Formula  Space group  System  Method  Remark  Result
Zn2SnGeO6  R3, No. 146  -  TASK  -  hole eff. mass (directional harmonic avg.) 2.808 m0
CsMg3CdAs3  Pmm2  -  EV93  -  hole eff. mass (directional harmonic avg.) 0.486 m0
C2As2F12N2Te4  P21/c  at 8 GPa  r2SCAN+rVV10  doubtful  hole eff. mass (directional harmonic avg.) 1.285 m0
ZrSiC2  P3m1, No. 156  (0001) biaxial strain, ε = -0.75%  DFT-r2SCAN  -  hole eff. mass (directional harmonic avg.) 0.308 m0; E_strain 1.423 meV/atom; average in-plane normal stress (+ tensile, − compressive) -2.244 GPa
Cs2PbF2Cl4  I4/mmm  -  DFT-r2SCAN  doubtful  hole eff. mass (directional harmonic avg.) 1.434 m0
BAlN2  Pca21  -  DFT (LDA)  -  hole eff. mass (directional harmonic avg.) 0.649 m0
Ba2SeH2  I4/mmm, No. 139  -  DFT-HSE06  doubtful  hole eff. mass (directional harmonic avg.) 2.885 m0
beta-tungsten trioxide  Pbcn, No. 60  +2.4% [001] uniaxial strain  DFT-PBEsol  doubtful  hole eff. mass (directional harmonic avg.) 1.748 m0
B-tantalum pentoxide  -  -  DFT-PBEsol  -  hole eff. mass (directional harmonic avg.) 3.866 m0
CuAlTe2  P42/m  -  DFT-r2SCAN  -  hole eff. mass (directional harmonic avg.) 0.773 m0; arithmetic mean of the Voigt and Reuss shear moduli 5.28 GPa; Young's modulus (Voigt–Reuss–Hill average) 13.52 GPa; C11 16.53 GPa; C12 8.97 GPa
CsCdIrCl6  P312  on the lattice of CsMgIrCl6  DFT-HSE06  doubtful  hole eff. mass (directional harmonic avg.) 2.745 m0
C6H6GaIO2  P-1  -  HSE03  doubtful  hole eff. mass (directional harmonic avg.) 4.224 m0
MgAg2C2O6  P-3, No. 147  -  rev-vdW-DF2  doubtful  hole eff. mass (directional harmonic avg.) 2.188 m0
C4H6I2N2Zn  Cmcm, No. 63  under an applied pressure of 8 GPa  rVV10  doubtful  hole eff. mass (directional harmonic avg.) 0.598 m0
KBiZr2O6  R3, No. 146  -  LDA+U  doubtful  hole eff. mass (directional harmonic avg.) 2.268 m0
tin monoxide  Pmn21, No. 31  -  TASK  -  hole eff. mass (directional harmonic avg.) 0.736 m0
PbBeZn2S4  P3m1, No. 156  -  GLLB-SC  -  hole eff. mass (directional harmonic avg.) 0.600 m0
Pb3Cd3S2Se4  P-3m1, No. 164  -  OFR2  -  hole eff. mass (directional harmonic avg.) 0.339 m0
MoSSe  Pm, No. 6  -  GFN1-xTB (tight binding)  doubtful: it relaxed to a cell whose proportions differ from the given one's by over 8%  hole eff. mass (directional harmonic avg.) 1.294 m0
Ho2CN2O2  P-3m1  -  DFT-PBEsol  doubtful  hole eff. mass (directional harmonic avg.) 7.429 m0
C2Cl3N  P21/c, No. 14  under an applied pressure of 1.5 GPa  rVV10  -  hole eff. mass (directional harmonic avg.) 2.552 m0
Al7As4Sb3  R3, No. 146  +2.4% [0001] uniaxial strain  mTASK  -  hole eff. mass (directional harmonic avg.) 0.291 m0
wurtz-stannite Ag2HgGeS4  Pmn21, No. 31  -  DFT-r2SCAN  -  hole eff. mass (directional harmonic avg.) 0.359 m0
C6H5FN2  P-1, No. 2  under an applied pressure of 3 GPa  HSE06+D3(BJ)  doubtful  hole eff. mass (directional harmonic avg.) 3.916 m0